First-principles data

Q: What does AM05 give for NbCoNiSi2 (space group F222) (remark: doubtful: it includes the strain energy of another functional's geometry)?
A: The ΔH_mix relative to NbNi2Si2 (I4/mmm) and NbCo2Si2 (I4/mmm) is 13.47 meV atom⁻¹.